Simulation summary

1. H loss from cyclo[CH$_{2}$CH$_{2}$CH$_{2}$CH$_{2}$CH]* to the surface, giving cyclo[CH$_{2}$CH$_{2}$CH$_{2}$CHCH]* + H*, on Ru(10-15): harmonic transition-state theory on optB88-vdW//rev-vdW-DF2 (remark: the same calculation in rev-vdW-DF2 missed its lab check on barriers) base-10 logarithm of the forward reaction rate constant in s⁻¹ at 200 °C 12.7, base-10 logarithm of the forward reaction rate constant in s⁻¹ at 300 °C 12.8, base-10 logarithm of the forward reaction rate constant in s⁻¹ at 400 °C 12.8, log10 of the reverse rate coefficient in s⁻¹ per surface site at 300 °C, for unit coverages of the reacting species 7.4